{"compound": "Zr2ZnN (0001) surface", "space_group": "P63/mmc", "system": "sites: 1", "method": "RPA, on RPBE's structures", "E_ads(H) from the RPA [eV]": -1.43}
{"compound": "TmPd6Bi (001) surface", "space_group": "P4/mmm", "method": "RPA, on RPBE's structures", "E_ads(H) from the RPA [eV]": -0.58, "E_ads^RPA(CO) [eV]": -1.12, "RPA adsorption energy of H relative to that of CO [eV]": 0.54}
{"compound": "Ba2NiRh (0001) surface", "space_group": "R3m", "method": "RPA, on RPBE's structures", "E_ads(H) from the RPA [eV]": -0.48}
{"compound": "NdGaSi (112) surface", "space_group": "I41md", "system": "sites: 1", "method": "RPA, on RPBE's structures", "E_ads(H) from the RPA [eV]": -0.19}
{"compound": "SrPtGe3 (112) surface", "space_group": "I4mm", "system": "sites: 1", "method": "RPA, on RPBE's structures", "E_ads(H) from the RPA [eV]": -0.09}
{"compound": "ScZrN2", "space_group": "P4/mmm", "system": "(110) surface, sites: 1", "method": "RPA, on RPBE's structures", "E_ads(H) from the RPA [eV]": 0.12, "E_ads(Cl) from the RPA [eV]": -2.08, "RPA adsorption energy difference ΔE_H* − ΔE_Cl* [eV]": 2.20}
{"compound": "ZrGe2 (010) surface", "space_group": "Cmcm", "system": "sites: 1", "method": "RPA, on RPBE's structures", "E_ads(H) from the RPA [eV]": 0.10}
{"compound": "chalcopyrite CuAlTe2 (110) surface", "system": "sites: 1", "method": "the study of adsorption in the RPA (on RPBE's orbitals and r2SCAN's structures)", "E_ads(H) from the RPA [eV]": 0.52}